Computed values

| Formula | Symmetry | System | Functional | Remark | Result |
|---|---|---|---|---|---|
| orthorhombic CsRbLi2I4 | Imm2, No. 44 | - | r²SCAN+D3(BJ)-ATM | doubtful: it includes the strain energy of another functional's geometry | CsLiI2–RbLiI2 mixing energy (Immm endmembers as reference) 2.711 meV/atom |
| cubic Y3AlO | Pm-3m, No. 221 | - | HSE12s | - | theoretical energy band gap 0.00 eV |
| rhombohedral B2PSb | R3m, No. 160 | - | PBEsol | - | volume per atom 14.6 Å³ per atom |
| trigonal Hf2SnZrSe8 | P3m1, No. 156 | - | MS1 | doubtful: it includes the strain energy of another functional's geometry | ΔHf -1.11 eV per atom |
| hexagonal Mo2Si2C | P6_3/mmc, No. 194 | at the lattice parameters of Mo2Ga2C | PBEsol | - | density of states within about 0.2 eV of the Fermi energy 0.619 states/eV per atom |
| MnCo3Se4 | P-43m | - | v2-sregTM | doubtful: the run may have ended in a false, metastable or unconverged electronic or spin state | density of states within about 0.4 eV of the Fermi energy 0.993 states/eV per atom; spin polarisation in the vicinity of the Fermi level -9.20 %; max. atomic spin moment ms 3.274 Bohr magnetons |
| rhombohedral In4GaN2Sb3 | R3m, No. 160 | - | r²SCAN+D3(BJ)+SOC | - | density of states within about 0.2 eV of the Fermi energy 0.161 states/eV per atom |
| GaAlB3N5 | R3m | at 20 GPa | r2SCAN | - | volume change -6.245 % |
| monoclinic Ca4LaB3O10 | Cm, No. 8 | 5 GPa | r2SCAN | without LO-TO splitting | ω_max(Γ) 1368 cm^-1 |
| Sc4ZrN4 | I4/m | - | r2SCAN | - | lattice parameter along the a axis 7.194 angstrom; lattice parameter c 4.499 angstrom; density 4.666 g/cm³; average nearest-neighbor distance ⟨dNN⟩ 2.168 angstrom |
| cubic In4Au4BiSb3 | P-43m, No. 215 | at the lattice parameters of In4Ni4BiSb3 | r²SCAN-L | - | density of states within about 0.4 eV of the Fermi energy 0.452 states/eV per atom |
| monoclinic Ba3SrAg4Se6 | Cm, No. 8 | - | HSE06 | - | theoretical energy band gap 1.99 eV |